Simulation summary

Cu2HfSe3 in P21/m, sheet, 1 layer by r²SCAN+D3(BJ)-ATM → energy of formation -0.7 eV per atom
CaSn2Ge2O9 in C2 by MACE-MPA-0 (machine-learned potential) → energy of formation -1.9 eV per atom
Sc3Ag3Te4Se2 in C2/m by PET-MAD-S 1.6+D3(BJ) (machine-learned potential) → energy of formation -1.1 eV per atom
Cu2SiS3 in No. 36 by DFT-LDA (remark: doubtful: it includes the strain energy of another functional's geometry) → energy of formation -0.5 eV per atom